Ge diffusion along the Σ7 (321)[-111] symmetric tilt grain boundary in fcc Al | PBEsol (remark: the same calculation in r2SCAN missed its lab check) | relative stability of substitutional Ge (energy above the lowest-energy Ge state there): 0.00 eV | energy of the Ge_Al–V_Al pair relative to the most stable Ge state there: 0.32 eV | energy difference between the Ge interstitial or interstitialcy and the most stable state of Ge there: 0.24 eV
Ge diffusion in the fcc Au matrix, away from grain boundaries | RPBE (remark: the same calculation in r2SCAN missed its lab check) | relative stability of substitutional Ge (energy above the lowest-energy Ge state there): 0.00 eV | energy of the Ge_Au–V_Au pair relative to the most stable Ge state there: 0.23 eV
Ge grain-boundary diffusion in fcc Cu along the Σ5 (210)[001] symmetric tilt boundary | r2SCAN (remark: this method missed its lab check) | relative stability of substitutional Ge (energy above the lowest-energy Ge state there): 0.00 eV | energy of the Ge_Cu–V_Cu pair relative to the most stable Ge state there: 0.43 eV | energy difference between the Ge interstitial or interstitialcy and the most stable state of Ge there: 0.28 eV